DFT results

At the r2SCAN+U, under hydrostatic pressure level, bismuth tungsten oxide [Aea2, #41] shows a B (hydrostatic compression) of 70.2 GPa.
According to r2SCAN, under hydrostatic pressure, F2N2Ra3Sr [Cm, #8] has a B (hydrostatic compression) of 46.7 GPa.